| formula | case | method | remark | E$_{TS}$ − E(gas-phase reactant) [eV] |
|---|---|---|---|---|
| the reaction HCOOH* → HCO* + OH* on Rh(111) precovered with 3.0 CH2CHCH2 per nm² | 1.01 nm² cell | rev-vdW-DF2 | this method missed its lab check on clean surfaces' barriers; any barrier to entering the layer is left out | -0.29 |
| dissociation of adsorbed Al(CH$_{3}$)$_{2}$F into adsorbed Al(CH$_{3}$)$_{2}$ and F on Mo(110) | - | RPBE//rev-vdW-DF2 | - | -0.24 |